aqueous conversion of [Cu(CN)2(H2O)]⁻ (T-shaped, singlet, ligand bound by 2 C) to [Cu(CN)2(H2O)2]⁻ (seesaw, singlet, ligand bound by 2 C), balanced by liquid water; ligand, in any protonation state: cyanide by ωB97M-V/SMD//B3LYP-D4 with no outer waters (remark: not checked against measurements) -> standard free energy change ΔG° at 25 °C 12.3 kJ mol⁻¹
aqueous conversion of [MoO2(C6H4O2)(C6H5O2)(H2O)]⁻ (distorted octahedral, singlet, ligand bound by 3 phenolic O, protonated at phenolic O) to [MoO2(C6H4O2)(C6H5O2)]⁻ (trigonal bipyramidal, singlet, ligand bound by 3 phenolic O, protonated at phenolic O), balanced by liquid water; ligand, in any protonation state: catecholate by PBE0-D3(BJ)/SMD//B3LYP-D4 with no outer waters (remark: not checked against measurements) -> standard free energy change ΔG° at 25 °C -7.3 kJ mol⁻¹
the aqueous conversion of [CuF2(H2O)4]⁺ (octahedral, triplet) to [CuF2(H2O)3]⁺ (square pyramidal, singlet), balanced by liquid water by ωB97M-V/SMD//B3LYP-D4 with no outer waters (remark: not checked against measurements) -> standard free energy change ΔG° at 25 °C 45.4 kJ mol⁻¹
aqueous conversion of [Ba(H2O)9]²⁺ (tricapped trigonal prismatic, singlet) to [Ba(H2O)8]²⁺ (square antiprismatic, singlet), H₂O(l) used to balance the equation by LC-ωPBE-D3(BJ)/SMD//B3LYP-D4 with no outer waters (remark: not checked against measurements) -> standard free energy change ΔG° at 25 °C -4.7 kJ mol⁻¹